cesium niobate [P4mm]
functional: r2SCAN meta-GGA
lowest q = 0 optical phonon frequency ν_opt (minus sign if imaginary): 88.86 1/cm
mean high-frequency relative permittivity: 3.914
polarization-averaged long-wavelength refractive index: 1.978
refractive index difference ne − no: -0.252

CdHgS2 [R3m]
functional: PET-OMat-S (machine-learned potential)
lowest q = 0 optical phonon frequency ν_opt (minus sign if imaginary): 24.18 1/cm

In4Ga3Sb3As4 [R3m]
functional: DFT (PBEsol)
lowest q = 0 optical phonon frequency ν_opt (minus sign if imaginary): 22.77 1/cm

ordered Hg0.4Zn0.6Se0.4Te0.6 [R3m]
functional: DFT (PBEsol)
lowest q = 0 optical phonon frequency ν_opt (minus sign if imaginary): 16.68 1/cm
directionally averaged lattice thermal conductivity κL at 300 K: 1.055 W/(m·K)
300 K lattice thermal conductivity (LTC) transverse to the c axis: 1.372 W/(m·K)
average lattice thermal conductivity of the isotopically pure crystal at 300 K: 1.069 W/(m·K)